Simulation summary

t-phase HfO2 (P42/nmc) with 12.5% Sc (cation-site basis) and 3.12% compensating O vacancies (O-site basis), in-plane lattice fixed to the polar phase's (001) plane at +2% biaxial strain, most stable orientation of this phase, one Hf28Sc4O62 special quasirandom structure
functional: DFT (LDA)
remark: not checked against measurements; the tetragonal cell is distorted, and is tetragonal only on average
shortest edge length of the pseudo-cubic unit cell: 4.980 Å
pseudocubic lattice parameter bpc, with apc ≤ bpc ≤ cpc: 5.086 Å
long-axis lattice parameter of the pseudocubic cell: 5.257 Å

antipolar orthorhombic (Pbca) ZrO2 with Ta on 12.5% of the cation sites and N on 6.25% of the anion sites, stress-free, one quasi-random Zr28Ta4O60N4 cell
functional: DFT (LDA)
remark: not checked against measurements
shortest edge length of the pseudo-cubic unit cell: 4.967 Å
pseudocubic lattice parameter bpc, with apc ≤ bpc ≤ cpc: 5.023 Å
long-axis lattice parameter of the pseudocubic cell: 5.193 Å

monoclinic (P21/c) HfO2 with Ce on 9.38% of the cation sites, stress-free, one quasi-random Hf29Ce3O64 cell
functional: r²SCAN+rVV10
shortest edge length of the pseudo-cubic unit cell: 5.139 Å
pseudocubic lattice parameter bpc, with apc ≤ bpc ≤ cpc: 5.215 Å
long-axis lattice parameter of the pseudocubic cell: 5.300 Å

antipolar orthorhombic (Pbca) HfO2 doped with 6.25 cat.% Fe, charge-compensated by oxygen vacancies on 1.56% of the O sites, fully relaxed, single Hf30Fe2O63 SQS
functional: r²SCAN+rVV10
remark: not checked against measurements
shortest edge length of the pseudo-cubic unit cell: 4.986 Å
pseudocubic lattice parameter bpc, with apc ≤ bpc ≤ cpc: 5.050 Å
long-axis lattice parameter of the pseudocubic cell: 5.202 Å

monoclinic (P21/c) HfO2 with Er on 6.25% of the cation sites and compensating vacancies on 1.56% of the O sites, clamped to the polar phase's (111) plane at -2% biaxial strain, in its own lowest orientation, one quasi-random Hf30Er2O63 cell
functional: r²SCAN+rVV10
remark: not checked against measurements; the monoclinic phase is strongly distorted
shortest edge length of the pseudo-cubic unit cell: 5.057 Å
pseudocubic lattice parameter bpc, with apc ≤ bpc ≤ cpc: 5.137 Å
long-axis lattice parameter of the pseudocubic cell: 5.314 Å

Ti-doped m-ZrO2 (P21/c), 6.25 cat% Ti, in-plane lattice fixed to the polar phase's (001) plane at +3% biaxial strain, most stable orientation of this phase, one Zr30Ti2O64 special quasirandom structure
functional: DFT-PBEsol
remark: not checked against measurements
shortest edge length of the pseudo-cubic unit cell: 5.086 Å
pseudocubic lattice parameter bpc, with apc ≤ bpc ≤ cpc: 5.181 Å
long-axis lattice parameter of the pseudocubic cell: 5.406 Å

monoclinic (P21/c) ZrO2 with Mo on 6.25% of the cation sites and compensating vacancies on 3.12% of the cation sites, stress-free, one quasi-random Zr29Mo2O64 cell
functional: DFT (r2SCAN)
remark: not checked against measurements
shortest edge length of the pseudo-cubic unit cell: 5.144 Å
pseudocubic lattice parameter bpc, with apc ≤ bpc ≤ cpc: 5.219 Å
long-axis lattice parameter of the pseudocubic cell: 5.301 Å

t-phase HfO2 (P42/nmc) with 6.25% Al (cation-site basis) and 1.56% compensating O vacancies (O-site basis), in-plane lattice fixed to the polar phase's (111) plane at 0% biaxial strain, most stable orientation of this phase, one Hf30Al2O63 special quasirandom structure
functional: DFT-PBEsol
remark: not checked against measurements; the tetragonal cell is distorted, and is tetragonal only on average
shortest edge length of the pseudo-cubic unit cell: 5.044 Å
pseudocubic lattice parameter bpc, with apc ≤ bpc ≤ cpc: 5.049 Å
long-axis lattice parameter of the pseudocubic cell: 5.191 Å

Gd,F-codoped monoclinic Hf0.5Zr0.5O2 (P21/c) with Gd on 3.12% of cation sites and F on 1.56% of anion sites, fully relaxed, single Zr16Hf15GdO63F SQS
functional: hybrid DFT (HSE06)
remark: not checked against measurements
shortest edge length of the pseudo-cubic unit cell: 5.154 Å
pseudocubic lattice parameter bpc, with apc ≤ bpc ≤ cpc: 5.195 Å
long-axis lattice parameter of the pseudocubic cell: 5.326 Å

t-phase ZrO2 (P42/nmc) with 3.12% Ba (cation-site basis) and 1.56% compensating O vacancies (O-site basis), fully relaxed, single Zr31BaO63 SQS
functional: hybrid DFT (HSE06)
remark: not checked against measurements; the tetragonal cell is distorted, and is tetragonal only on average
shortest edge length of the pseudo-cubic unit cell: 5.113 Å
pseudocubic lattice parameter bpc, with apc ≤ bpc ≤ cpc: 5.114 Å
long-axis lattice parameter of the pseudocubic cell: 5.224 Å

antipolar Pbca phase of HfO2 with 12.5% of the cations replaced by La, another 6.25% by Ti and 3.12% of the O atoms removed for charge compensation, fully relaxed, single Hf26La4Ti2O62 SQS
functional: DFT (LDA)
remark: not checked against measurements
shortest edge length of the pseudo-cubic unit cell: 5.024 Å
pseudocubic lattice parameter bpc, with apc ≤ bpc ≤ cpc: 5.094 Å
long-axis lattice parameter of the pseudocubic cell: 5.189 Å

antipolar orthorhombic (Pbca) Hf0.5Zr0.5O2 doped with 12.5 cat.% Si, fully relaxed, single Hf14Zr14Si4O64 SQS
functional: r²SCAN+rVV10
remark: not checked against measurements
shortest edge length of the pseudo-cubic unit cell: 5.010 Å
pseudocubic lattice parameter bpc, with apc ≤ bpc ≤ cpc: 5.055 Å
long-axis lattice parameter of the pseudocubic cell: 5.200 Å

Hf0.5Zr0.5O2 in the polar orthorhombic Pca2_1 phase, in-plane lattice fixed to the polar phase's (111) plane at +3% biaxial strain, most stable orientation of this phase, one Hf16Zr16O64 special quasirandom structure
functional: DFT (r2SCAN)
remark: not checked against measurements
shortest edge length of the pseudo-cubic unit cell: 5.117 Å
pseudocubic lattice parameter bpc, with apc ≤ bpc ≤ cpc: 5.125 Å
long-axis lattice parameter of the pseudocubic cell: 5.343 Å

tetragonal P42/nmc phase of Hf0.5Zr0.5O2 with La (3.12% of cation sites) and Sc (3.12% of cation sites), charge-balanced by vacancies on 1.56% of the O sublattice, fully relaxed, single Hf15Zr15LaScO63 SQS
functional: DFT-PBEsol
remark: not checked against measurements; the tetragonal cell is distorted, and is tetragonal only on average
shortest edge length of the pseudo-cubic unit cell: 5.088 Å
pseudocubic lattice parameter bpc, with apc ≤ bpc ≤ cpc: 5.092 Å
long-axis lattice parameter of the pseudocubic cell: 5.178 Å

tetragonal (P42/nmc) Hf0.5Zr0.5O2 with Si on 3.12% of the cation sites and uncompensated vacancies on 3.12% of the O sites, stress-free, one quasi-random Zr16Hf15SiO62 cell
functional: r²SCAN+rVV10
remark: not checked against measurements
shortest edge length of the pseudo-cubic unit cell: 5.049 Å
pseudocubic lattice parameter bpc, with apc ≤ bpc ≤ cpc: 5.056 Å
long-axis lattice parameter of the pseudocubic cell: 5.169 Å

non-polar orthorhombic (Pbcn) HfO2 with La on 6.25% of the cation sites and Nb on 6.25% of the cation sites, stress-free, one quasi-random Hf28La2Nb2O64 cell
functional: r²SCAN+rVV10
remark: not checked against measurements
shortest edge length of the pseudo-cubic unit cell: 4.965 Å
pseudocubic lattice parameter bpc, with apc ≤ bpc ≤ cpc: 5.196 Å
long-axis lattice parameter of the pseudocubic cell: 5.669 Å